First-principles data

r²SCAN+rVV10+SOC run on YRh3P (space group I4mm), neutral Y vacancy, 25-atom cell finished: DOS within ~0.4 eV of EF = 0.703 states/eV per atom
r2SCAN meta-GGA run on D019 Mg3Y, Al substituting for Mg, site fraction 1/18 finished: DOS within ~0.4 eV of EF = 0.660 states/eV per atom
OFR2 run on In3N2P (space group #36), Mg substituting for In (site 3 of 3), site fraction 1/12 finished: DOS within ~0.4 eV of EF = 0.110 states/eV per atom
r2SCAN meta-GGA run on MoFe4Pt (space group #216) (remark: doubtful) finished: DOS within ~0.4 eV of EF = 0.666 states/eV per atom, spin polarization near the Fermi level = -26.64 %, maximum spin magnetic moment on a single atom = 2.610 μ_B
optPBE-vdW run on BaAg2In2 (space group #67), Cs substituting for Ba, site fraction 1/6 finished: DOS within ~0.4 eV of EF = 0.602 states/eV per atom
TASK run on C11b Cr2Al, Ca substituting for Cr, site fraction 1/18 finished: DOS within ~0.4 eV of EF = 0.700 states/eV per atom
DFT (PBEsol) run on Ti2Mo2CN3 (space group #156), Sn substituting for Ti (next to 3 C and 3 N), site fraction 1/8 finished: DOS within ~0.4 eV of EF = 0.421 states/eV per atom, total spin magnetic moment of the cell = 0.000 μ_B, maximum spin magnetic moment on a single atom = 0.000 μ_B
r²SCAN+SOC run on Ti2Ir6B (space group #123) finished: DOS within ~0.4 eV of EF = 0.366 states/eV per atom
DFT (PBEsol) run on Hf2CSn (space group #160) finished: DOS within ~0.4 eV of EF = 0.334 states/eV per atom
DFT (PBEsol) run on Ta2Mo3C2N3 (space group #156) (remark: doubtful) finished: DOS within ~0.4 eV of EF = 0.240 states/eV per atom
DFT (PBEsol) run on Ba7Bi3O2 (space group #139), neutral interstitial B, cell size N_atoms = 24 (remark: doubtful: the average over energy may be far from the value at the Fermi level itself, and can even change the other way) finished: DOS within ~0.4 eV of EF = 0.316 states/eV per atom
WC run on L12 titanium trialuminide, Ta substituting for Ti, site fraction 1/8 finished: DOS within ~0.4 eV of EF = 0.564 states/eV per atom
r²SCAN+rVV10 run on TaW3Se6Te2 (space group P-6m2), neutral W vacancy (next to 6 Se), 36-atom cell finished: DOS within ~0.4 eV of EF = 0.506 states/eV per atom
r2SCAN meta-GGA run on Pt4LiCu11 (space group #40), far configuration finished: DOS within ~0.4 eV of EF = 0.419 states/eV per atom, pair interaction energy E_int (negative values indicate attraction) = 0.020 eV
r²SCAN+D3(BJ)-ATM run on LaPd4Ag2 (space group I4/mmm) finished: DOS within ~0.4 eV of EF = 0.365 states/eV per atom
DFT (PBEsol) run on Hf2TaMoSi2 (space group #26), Nb substituting for Ta, site fraction 1/4 finished: DOS within ~0.4 eV of EF = 0.312 states/eV per atom